{"formula": "intermediate IM1 of aqueous-phase Si-N bond hydrolysis facilitated by NH₃ in the Si3N4 model cluster Si(OH)₂F-NHSiH₃", "case": "3 further explicit waters, etchant at 1 mol/L, associative path; at this point: adduct", "xc": "B3LYP-D4/C-PCM", "Si–N(leaving group) distance [Å]": 1.733}
{"formula": "transition state of the gas-phase silylation Hf(N(CH3)2)3Cp + Si2H6 → Hf(N(CH3)2)2(SiH3)Cp + SiH3N(CH3)2", "case": "singlet-state reaction", "xc": "ωB97X-D3(BJ)", "r(Si–N) for the bond being formed [Å]": 1.85, "Mayer bond order of the incipient Si···N bond": 0.77}
{"formula": "fourth transition state in the aqueous cleavage of the Si-N bond of Si(NH2)F2-NHSiH3 (a cluster model of silicon nitride) by HF with HCl", "case": "3 further explicit waters, etchant at 1 mol/L, its parts already together, associative path; at this point: Si-N breaks and H transfer", "xc": "B3LYP-D4/C-PCM", "Si–N(leaving group) distance [Å]": 3.099, "magnitude of the unstable-mode frequency [cm-1]": 72}